Formula; Symmetry; System; Functional; Remark; Bond length P-P (the shortest at the defect, 64-site cell, one k-point) [Å]
zinc blende InP; F-43m, No. 216; phosphorus–vacancy complex (P_In–Vac_In), q = -1, point group Cs; RPBE at r2SCAN's lattice; further local modes may be missing; 2.204